{"formula": "Ti3Ta2NbC6", "sg": "P2/m", "xc": "DFT-r2SCAN", "density of states within about 0.4 eV of the Fermi energy [states/eV per atom]": 0.276, "enthalpy of mixing ΔH_mix from the P2/m end members TiTaC₂ and TiNbC₂ [meV atom⁻¹]": -1.324}
{"formula": "Ti₃NbSi₈", "sg": "#38", "case": "silicon-site arsenic (next to 2 Nb, 4 Si and 2 Ti), with 6.25% arsenic", "xc": "DFT-PBEsol", "lattice constant a [angstrom]": 7.168, "cell length b [angstrom]": 3.532, "unit-cell parameter c [angstrom]": 13.52, "mean distance between the dopant and its 8 nearest neighbours [angstrom]": 2.625, "volumetric strain based on volume per atom [%]": 1.216}
{"formula": "ordered ZnTe₀.₅S₀.₅", "sg": "#115", "xc": "PET-OMat-S+D3(BJ) (machine-learned potential)", "atomic volume [Å^3/atom]": 23.6}
{"formula": "GeSiC", "sg": "P3m1", "case": "(11-20) surface, 5.0 Å film", "xc": "DFT-PBE", "electron work function [eV]": 4.64}
{"formula": "TiTaRu2", "sg": "P4/mmm", "xc": "DFT-PBEsol", "E_f [eV/atom]": -0.52}
{"formula": "MoPt2-type VPt₂ (010) surface", "case": "slab thickness = 5.7 Å", "xc": "DFT-PBE", "average nearest-neighbor distance [angstrom]": 2.667, "slab thickness d between the centres of the outermost atoms [angstrom]": 3.777, "minimum atomic pair distance r_min [angstrom]": 2.612}
{"formula": "Li₂PtH₄", "sg": "#139", "case": "neutral platinum vacancy, 28-site supercell, all Δμ = 0 relative to the elemental phases", "xc": "DFT-PBEsol", "ΔEf [eV]": 2.81}
{"formula": "BiSb3Se3Te3", "sg": "Cm", "case": "sheet, 1 layer", "xc": "DFT-HSE06", "calculated band gap [eV]": 1.17}